crystal	space group	case	theory	remark	me* [m_e]	measured
hexagonal GaBN2	P-6m2	-	LAK	-	0.63	-
trigonal NiPtO4	P-3m1	-3% strain along the [0001] axis, no transverse cell relaxation	r2SCAN+rVV10	-	1.19	-
monoclinic Ca4SbBr5	C2/m	-	GGA-PBEsol	-	0.44	-
orthorhombic KNbO3	-	-	r²SCAN	doubtful: a reported test of magnetic order or of stability may not show what is said of it	0.53	-
beta-NaFeO2-type MgSiN2	-	under uniaxial strain of -0.8% in the [001] direction	GGA-PBEsol	-	0.36	-
hexagonal SiO2	P6322	-3% strain along the [1-100] axis, no transverse cell relaxation	TM	-	0.57	SiO2 (amorphous): electron mass = 0.5 m_e (film, tunnelling effective mass, thermally grown thin oxide, Fowler-Nordheim tunnelling)
triclinic C26H12Se8	P-1	in the C26H12S8 lattice	r2SCAN+D3(BJ)	-	2.44	-
monoclinic C2H8MnN2O4Te2	P21/c	under 8 GPa pressure	r²SCAN	-	0.61	-
monoclinic Y6ScInN8	P2/m	-	r²SCAN	-	0.28	-
tetragonal CaC4O4	I41/amd	under uniaxial strain of -0.8% in the [100] direction	LAK	-	1.98	-
trigonal WTeO6	P-3	-	DFT-LDA	-	0.52	-
tetragonal Ag2PbSiO4	I-4	-	GGA-PBEsol	-	0.79	-
orthorhombic BaCaHgP2	Cmc21	-	AM05	-	0.16	-
trigonal Al2TeO6	P-31m	ε_biax = +3% in the (11-20) plane	HLE16	-	0.31	-
rhombohedral RbAuF6	R-3	-	HSE	doubtful	4.01	-
trigonal Mg2Al2S3Te2	P-3m1	-	BEEF-vdW	-	0.37	-